Calculated properties

According to DFT (LDA), ε-tricobalt nitride has a net spin moment of 0.49 μB/atom.
At the DFT-r2SCAN level, tetragonal BaEu₄Y (P4/mmm) shows a net spin moment of 5.27 μB/atom.